Simulation summary

formula, symmetry, system, method, bulk elastic modulus [GPa]
Zr2TiFe3Si3, Ima2, no spin, DFT-r2SCAN, 190